Ti4In [Immm]
functional: BLYP
remark: doubtful: it includes the strain energy of another functional's geometry
formation energy from the elements: 0.00 eV per atom

Nb2Ta2Co6AgIr [R3m], superlattice, 1/1 stacking
functional: MACE-MPA-0 (machine-learned potential)
formation energy from the elements: -0.07 eV per atom

Rh3Pt [I4/mmm]
functional: PET-MAD-S 1.6 (machine-learned potential)
formation energy from the elements: -0.07 eV per atom

ordered Li0.5Na0.5Ta0.5Nb0.5Se3 [Amm2], superlattice, 2/2 stacking
functional: AM05
remark: doubtful: it includes the strain energy of another functional's geometry
formation energy from the elements: -0.63 eV per atom

TiGaRuIr [R-3m], 2 + 2 superlattice
functional: r²SCAN
formation energy from the elements: -0.80 eV per atom

Co2HfSiGe [I4mm], superlattice, 3/3 stacking
functional: r²SCAN
formation energy from the elements: -0.53 eV per atom

Ta2Si [I4/mcm]
functional: PET-MAD-S 1.6 (machine-learned potential)
formation energy from the elements: -0.62 eV per atom
expt.: formation enthalpy = -0.438 eV/atom (298 K)

PdAgAuSe [Amm2], 1 + 1 superlattice
functional: SCAN+rVV10
remark: doubtful: it includes the strain energy of another functional's geometry
formation energy from the elements: -0.06 eV per atom

Cu3Au-type Ni3Mn
functional: GGA-PBEsol
formation energy from the elements: -0.09 eV per atom

ordered Zr0.5Ti0.5NiPd [Cmmm], superlattice, 1/1 stacking
functional: GGA-PBEsol
formation energy from the elements: -0.47 eV per atom

NaAgCdSe2 [P3m1]
functional: PET-OMAD-S (machine-learned potential)
formation energy from the elements: -0.57 eV per atom

Ca2Mn2SbAsH2 [P2_1/m], superlattice, 2/2 stacking
functional: GGA-PBEsol
remark: not the ground state
formation energy from the elements: -0.53 eV per atom